Computed values

With PET-MAD (a learned potential), we obtain for O2 on a monolayer of Cu on Ir(111), bare an activation energy for O2 dissociation of 0.00 eV and a dissociative chemisorption energy ΔE_diss of O2 of -5.60 eV.